First-principles data

formula & symmetry & theory & theoretical VBM–CBM gap [eV] \\
\hline
Ca2PbF6 & P-3m1 & HSE06 & 6.1 \\